Relaxed structures from a DFT study of the reaction WO2Cl2* → WO2Cl* + Cl* on Si-terminated tetragonal WSi2(112) precovered with 5.6 I per nm²

They can include metastable forms and reference structures, such as a clean host or a free molecule. Learned potentials proposed many of the starting structures, and made any amorphous part.

A slab (I7Si60W24), relaxed in rev-vdW-DF2 with the first 48 atoms held:
91
Lattice="12.8777 0 0 -3.2607 9.6582 0 0 0 25" pbc="T T F"
Si 3.079 3.092 6
Si 9.518 3.092 6
Si -0.154 6.311 6
Si 6.285 6.311 6
Si 3.051 9.531 6
Si 9.49 9.531 6
Si 5.51 2.3 6.67
Si 11.949 2.3 6.67
Si 2.276 5.519 6.67
Si 8.715 5.519 6.67
Si -0.957 8.739 6.67
Si 5.482 8.739 6.67
W 1.479 1.485 7.322
W 7.918 1.485 7.322
W 4.685 4.705 7.322
W 11.124 4.705 7.322
W 1.451 7.924 7.322
W 7.89 7.924 7.322
Si 3.887 0.671 7.973
Si 10.326 0.671 7.973
Si 0.654 3.89 7.973
Si 7.093 3.89 7.973
Si 3.86 7.109 7.973
Si 10.299 7.109 7.973
Si 3.085 3.098 8.643
Si 9.524 3.098 8.643
Si -0.148 6.317 8.643
Si 6.29 6.317 8.643
Si 3.057 9.537 8.643
Si 9.496 9.537 8.643
W 5.493 2.283 9.294
W 11.932 2.283 9.294
W 2.26 5.503 9.294
W 8.699 5.503 9.294
W -0.973 8.722 9.294
W 5.465 8.722 9.294
Si 1.462 1.468 9.946
Si 7.901 1.468 9.946
Si 4.668 4.688 9.946
Si 11.107 4.688 9.946
Si 1.435 7.907 9.946
Si 7.874 7.907 9.946
Si 3.893 0.676 10.616
Si 10.332 0.676 10.616
Si 0.66 3.896 10.616
Si 7.099 3.896 10.616
Si 3.866 7.115 10.616
Si 10.304 7.115 10.616
W 9.518 3.091 11.237
W -0.163 6.308 11.238
W 3.072 3.095 11.252
W 6.267 6.322 11.291
W 3.059 9.514 11.271
W 9.5 9.516 11.283
Si 5.465 2.301 11.915
Si 11.963 2.287 11.861
Si 8.707 5.516 11.877
Si 2.213 5.572 11.855
Si 5.473 8.732 11.873
Si -0.942 8.709 12.059
Si 1.519 1.477 12.679
Si 7.913 1.462 12.738
Si 4.746 4.654 12.677
Si 11.091 4.674 12.741
Si 1.414 7.888 12.814
Si 7.894 7.913 12.771
W 7.135 3.909 13.14
W 3.968 0.74 13.225
W 10.358 0.704 13.151
W 0.646 3.901 13.15
W 10.291 7.073 13.188
W 3.898 7.165 13.255
Si 9.462 3.045 13.83
Si 3.107 9.518 13.835
Si 9.484 9.639 13.845
Si -0.144 6.247 13.873
Si 6.327 6.254 13.901
Si 2.79 4.976 14.115
Si 11.842 2.448 14.344
Si 2.743 2.688 14.407
Si 5.863 2.19 14.509
Si 8.887 5.405 14.506
Si 5.773 8.655 14.461
Si -2.094 8.234 15.273
I 0.22 9.247 15.792
I 3.257 6.513 16.095
I 1.742 2.693 16.803
I 9.131 4.744 16.933
I 5.782 9.048 16.936
I 5.854 2.216 17.015
I 9.802 8.498 17.525
